Q: What does HSE06 hybrid DFT give for calcium-site hafnium (HfCa) in CaRuPd₂Ga₄ [R3̄m] (1/4 substitution)?
A: The near-Fermi-level density of states (DOS, window half-width ≈ 0.4 eV) is 0.287 states/eV per atom.

Q: What does SevenNet-0 (machine-learned potential) give for the (100) surface of Sc₅Bi [Cmmm] (4.5-Å-thick slab)?
A: The γ_surf is 0.95 J m⁻².

Task: estimate the HSE06 hybrid DFT result for Cs₂CuAgO₂ [Fmmm].
Answer: average bond length from Cu to its 2 closest atoms 1.814 Å

Task: estimate the r2SCAN meta-GGA result for the (010) surface of TiNiCu₂ [P2₁/m] (7.5-Å-thick slab).
Answer: γ_surf 2.02 J m⁻²

Task: estimate the DFT (PBEsol) result for Sb substituting for N (site 1 of 6) in Sc4InAlN6 [Pmm2] (1 in 24).
Answer: ΔE_sub 7.36 eV

Task: estimate the DFT (PBEsol) result for the (110) surface of Ca₄O₃F₂ [C2/m] (12.6-Å-thick slab).
Answer: ionization energy 4.01 eV

Q: What does MS-B86bl give for sulfur-site chlorine (ClS) in ordered Cs₂S₀.₅Se₀.₅ [R3̄m] (1/4 substitution) (remark: doubtful: it includes the strain energy of another functional's geometry)?
A: The ΔE_sub is 0.08 eV.

Task: estimate the r2SCAN meta-GGA result for the (11-20) surface of ZrTiC2 [R-3m] (9.5 Å film).
Answer: γ_surf 3.42 J m⁻²

Q: What does DFT-LDA give for NiAu2Zn [P4mm]?
A: The theoretical VBM–CBM gap is 0.00 eV.

Task: estimate the GAM result for the (100) surface of ScTiTaO₆ [P4₂nm] (9.4-Å-thick slab).
Answer: conduction band minimum below the vacuum level 4.85 eV

Q: What does TPSS give for ordered Mg₁.₅Hg₀.₅OS [C2]?
A: The conduction-band effective mass is 0.23 m0.

Task: estimate the DFT (PBEsol) result for the (112̄0) surface of VNbCSn [P6̄m2] (7.9-Å-thick slab).
Answer: γ_surf 2.25 J m⁻²